Task: estimate the DFT (LDA) result for CrBaLi₂O₄ (space group #121) (ferromagnetic alignment).
Answer: volume per atom 12.3 A^3/atom